r2SCAN+rVV10 gives the etch step (*O)3SiF + CF2(g) → (*O)2SiF-CF2-*O (CF2 inserting into the Si-O back bond) on a-SiO2 with F at an areal density of 4.1 × 10¹⁴ cm⁻² (at a site with one Si that starts bonded to F at 1.56, O at 1.61, O at 1.62 and O at 1.64 Å, whose 1.62 Å bond breaks, 1.45 nm² cell) (remark: one patch of a glass that a learned potential made; one site of one small amorphous model; the surface is metastable, as it has a lower form) a dipole change Δμ per cell along the outward surface normal (TS minus starting surface) of 0.39 e Å and a Δμ⊥ per cell (initial surface → adsorbed products, outward positive) of -0.15 e Å.
r2SCAN on HSE06 geometries gives a complex of a substitutional Si impurity at the La site and a substitutional F impurity at the O site in hexagonal La2O3 (space group P-3m1, No. 164) (charge +1, spin 1/2, on the O site with 6 La at a mean 2.73 Å, about C1 symmetry, nucleus: La with 7 O at 2.34 to 2.79 Å, 3.85 Å from the atom with the most spin) (remark: this charge is never the stable one; the cell is far too small for this state) a N↑ − N↓ in the atom's Voronoi cell of 0.007 electrons.
HSE06 predicts that S on As's site next to Zn on Ga's site in zinc-blende GaAs (space group F-43m) (in its lowest form at each charge) has a relaxation volume ΔV_rel of the 0 charge state of -4.4 Å³, a slope of the defect formation energy versus biaxial strain in the (001) plane (tensile positive) for charge state 0 of 23 meV/% and a dE_f/dε (uniaxial stress ∥ [110], tensile ε > 0, q = 0) of 11 meV/%.
HSE06 on r2SCAN geometries predicts that a Ga atom (bonded to 4 O; 3.77 Å from the defect) at an O vacancy with one H 2.2 Å away (charge -1; as H on metal; the missing O was bonded to 2 Ga and 1 Zn; the metals nearest to the vacant site are Ga at 1.6 Å, Zn at 1.7 Å, Ga at 2.7 Å, Zn at 3.1 Å and Zn at 3.2 Å) in amorphous In-Ga-Zn-O (In:Ga:Zn = 1:1:2) (remark: such values missed their lab check; a learned potential made the glass; metals trap two of the electrons, and in HSE06 such forms are almost never as stable as charge +1; includes a lasting rearrangement of the glass) has a C_Q(⁷¹Ga) of 30.3 MHz.
HISS gives a twofold-coordinated O with a dangling bond (bonded to two Al) near the a-Al2O3/monolayer-WSe2 interface (1.3 Å into the amorphous Al2O3 from interface 1, total charge 0, reaction: O-H + H′2 → O-H′ + HH′) (remark: one path at one site in one model; not checked against measurements) an initial-state energy EIS referenced to the isolated neutral passivated dangling bond and H2(g) of 0.48 eV, a ΔETS relative to a lone neutral passivated DB and H2 gas of 1.45 eV and a FS energy vs. lone neutral passivated center and H2(g) of 0.49 eV.
rev-vdW-DF2 gives interstitial B in the Ir(100) subsurface (1.7 B atoms/nm², most stable site up to 2.15 Å deep) (remark: the real surface reconstructs, unlike this one; a host atom moved far off its site) a lowest of three vibrational eigenfrequencies with only the B atom free to move of 221 cm⁻¹, a middle of three vibrational eigenfrequencies with only the B atom free to move of 335 cm⁻¹ and a B local vibrational mode (LVM) frequency, highest of three, host frozen of 748 cm⁻¹.
RPBE//rev-vdW-DF2 predicts that Cl transfer to the surface (Al(CH3)2Cl* → Al(CH3)2* + Cl*) on the Al-terminated Al3Ti(110) slab with a preadsorbed Br layer of 8.6 atoms nm⁻² (1.4 nm² cell) (remark: the surface itself rearranges; the layer rearranges into a lower form than its reference; the layer has a lower arrangement that the search missed; counts from the reactant's rearranged layer; the top may be too high, as its layer is in a higher form than the reactant's; may include a further rebuilding of the surface; the reactant is unbound in this method, so this means little) has an activation energy from the adsorbed reactant of 1.80 eV.
harmonic transition-state theory on optB88-vdW//rev-vdW-DF2 gives the elementary step Si3H8* ⟶ SiH3SiH2* + SiH3* on NiSi2(111) (Si termination) precovered with 1.7 PF3/nm² (1.15 nm² cell) (remark: the same calculation in rev-vdW-DF2 missed its lab check on clean surfaces' barriers; any barrier to entering the layer is left out; only an estimate, as no saddle converged) a log10 of the unblocked reaction probability per gas-surface encounter at 300 °C (no blocking by the layer) of -6.3.
HSE06 gives a complex of a substitutional vanadium impurity at the Si site and a substitutional Al impurity at the Si site in 4H-SiC (in its lowest form at each charge) (remark: not checked against measurements) a minimum principal component of the elastic dipole tensor, charge state -1, Fermi level at the valence band maximum (positive for expansion) of 9.0 eV, an elastic dipole tensor, middle principal component, q = -1, EF at VBM, positive if the defect expands the lattice of 10.2 eV and a largest elastic dipole eigenvalue at charge -1, Fermi energy at the valence-band maximum (positive if the lattice expands) of 13.3 eV.
TASK on r2SCAN geometries gives MgZnO2 (Pmc21) with Ga on 3.12% of the Zn sites (6.6×10²⁰ cm⁻³) (ordered alloy, periodic array of neutral dopants, at the undoped r2SCAN lattice, no spin-orbit coupling) (remark: not checked against measurements) a cell volume times rms matrix element of the dopant potential between conduction states separated by 0.56 Å⁻¹ and lying 0.78 eV from the band edge of 110 eV Å³.
DD-r2SCAN predicts that an interstitial Cu atom in zinc-blende SiGe (an ordered alloy, net spin 0 μB at charge +1 and 1 μB at charge 0) has a generalized coordinate change ΔQ, charge states +1/0 of 0.42 amu^½ Å and a largest single-atom relaxation between charge states +1 and 0 of 0.02 angstrom.
r2SCAN+rVV10 on r2SCAN geometries gives the recoil ejection of N from the surface of GaN(0001) with 0.75 ML F (three per four top-layer Ga atoms) (kick along the outward normal to the N atom, which has 4 N-Ga bonds to the surface and lies 2.34 Å below the highest atom, 1.05 nm² cell at 0 K) (remark: not checked against measurements) an unrelaxed binding energy of N (cost of removal as a neutral atom, all atoms fixed) of 8.82 eV.
harmonic transition-state theory on rev-vdW-DF2 predicts that the reaction N(CH3)2* → CH3NCH2* + H* on Al-terminated NiAl(100) (remark: this method missed its lab check on barriers; the barrier may be too low, as DFT didn't follow the whole path) has a log₁₀ of the forward rate constant kf (s⁻¹) at 200 °C of 5.6, a log₁₀ of the forward rate constant kf (s⁻¹) at 300 °C of 7.0, a log₁₀ of the forward rate constant kf (s⁻¹) at 400 °C of 7.9 and a log10 of the site-normalized backward rate constant in s⁻¹ at unit coverages, 300 °C of 1.6.
PBEsol predicts that randomly distributed Ta_Mo substitutional defects in Mo (space group Im-3m, No. 229) (6.0 per 100 lattice sites) has a volumetric mass density of 10.9 g cm⁻³ and a volume change relative to the perfect crystal with the same number of lattice sites (uncertainty at least 0.5 percentage points) of 0.8 %.
rev-vdW-DF2//r2SCAN+rVV10 gives the etch step (*Br)2(*O)2(*OH)Zn → the surface without it + ZnBr2(g) (ZnBr2 leaving; once the site has reacted with 2 HBr) on bare wurtzite ZnO(10-10) (1.34 nm² cell) (remark: not checked against measurements; it's only for a move to another site; the saddle may be that of another motion) a forward activation energy of 1.40 eV, an ETS − E_products(ads) of 1.27 eV and an Ea,overall (largest rise from any state to a later one, incl. desorption) of 2.58 eV.
DD-RSH-CAM predicts that an interstitial K atom in AlSb has a shortest K–Al bond length, q = +1 of 2.86 angstrom.
r²SCAN gives a free-standing (101) nanofilm (thickness 1.12 nm) of CuAl2 (space group I4/mcm, No. 140) (18 atomic layers, both faces Al-terminated and cut 0.34 Å above the next Cu layer, with 4.3 Cl atoms/nm² adsorbed in an ordered layer on the top face, 300 K, current along [010]) (remark: not checked against measurements) a Sharvin conductance per width GSh/W at a Fermi-level offset of -0.2 eV of 8.74 G₀/nm, a Sharvin conductance per width GSh/W at a Fermi-level offset of -0.1 eV of 7.59 G₀/nm, a Sharvin conductance per width GSh/W at a Fermi-level offset of +0.1 eV of 7.26 G₀/nm and a Sharvin conductance per width GSh/W at a Fermi-level offset of +0.2 eV of 7.28 G₀/nm.
PW6B95-D3(BJ)//ωB97X-D3(BJ) gives the reactant complex of the gas-phase protolysis Si(CH3)2(N(CH3)2)(OCH3) + CH3OH → Si(CH3)(N(CH3)2)(OCH3)2 + CH4 (singlet) (remark: not checked against measurements) an enthalpy change from the free reactants at 298 K of -23.5 kJ mol⁻¹.
ωB97M-V/C-PCM//B3LYP-D4 gives Si–Sb bond rupture of SiH2(OH)–SbH2, a Si:Sb cluster model, by water-solvated NH2O⁻ (3 further explicit waters, etchant at 1 mol/L, associative path) (remark: this method missed its lab check) a Gibbs free energy of the product complex relative to the separated reactants at 25 °C of -81.5 kJ mol⁻¹.
LAK on r2SCAN geometries gives a Zn atom (bonded to 4 O; to 5 O without the defect; 3.70 Å from the defect) at an O vacancy (charge 0; the missing O was bonded to 4 In; nearest metals In at 1.4 Å, In at 2.0 Å, In at 2.4 Å, In at 2.8 Å and Zn at 3.7 Å) in amorphous In-Zn oxide (In:Zn = 2:1) (remark: such values missed their lab check; a learned potential made the glass) a ⁶⁷Zn C_Q of 32.6 MHz.
r2SCAN on HSE06 geometries gives a substitutional P impurity at the Si site in ZrSiO4 (space group I41/amd, No. 141) (charge -2, spin 1/2, about C1 symmetry, nucleus: O with 1 P at 1.83 Å and 2 Zr at 2.04 to 2.09 Å, 1.83 Å from the atom with the most spin) (remark: this charge is never the stable one) a N↑ − N↓ in the atom's Voronoi cell of 0.117 electrons.
dielectric-dependent range-separated hybrid r2SCAN gives Si_ad on free-standing ML WSi2N4 a most stable charge state for EF at midgap of 0.00 e, a most positive thermodynamically stable charge of 1 e and a most negative stable charge state of -1 e.
PBEsol + Kubo-Greenwood gives randomly placed Si vacancies in VSi2 (space group P6222) (12.2 per 100 lattice sites, or 18% of the Si sites, begun with parallel moments, atoms at rest, averaged over directions, two spin channels in parallel) (remark: spin mixing could raise it; the host has few or slow carriers, so it may be off severalfold; the lattice partly rebuilt itself on relaxing; a cell changed shape, which a film might not allow) a residual resistivity ρ0 of 205 μΩ cm and a ratio of residual resistivity ρ0 to defect content of 17 μΩ cm per % of sites.
PBEsol on HSE06 geometries gives a complex of a substitutional Ti impurity at the Hf site and a Si antisite on the Hf site in HfSiO4 (space group I41/amd, No. 141) (charge -1, spin 1/2, about Cs symmetry, nucleus: Si with 5 O at 1.69 to 1.94 Å and 1 Si at 2.55 Å, part of the defect, 3.31 Å from the atom with the most spin) a N↑ − N↓ in the atom's Voronoi cell of 0.003 electrons.